Computed values

low-density non-crystalline InGaZnO$_4$ (mass density 5.53 g/cm³), O atom (bonded to 1 In and 2 Ga at 1.84 to 2.50 Å), quenched structure 6, no defects by r2SCAN with semicore states (remark: such values missed their lab check; a learned potential made the glass; the sign means little, as η is near 1) -> ¹⁷O quadrupolar coupling constant C_Q -4.94 MHz